[r2SCAN with spin–orbit coupling] Rb2C2O4 (P21/c): spin splitting ΔEVB = 0.00 meV, valence-band spin-splitting strength αv = 0.00 eV Å, spin splitting ΔCB = 0.00 meV, conduction-band spin-splitting coefficient α = 0.00 eV Å
[r2SCAN with spin–orbit coupling] Cs2BiPaO6 (Fm-3m): spin splitting ΔEVB = 0.00 meV, valence-band spin-splitting strength αv = 0.00 eV Å, spin splitting ΔCB = 0.00 meV, conduction-band spin-splitting coefficient α = 0.00 eV Å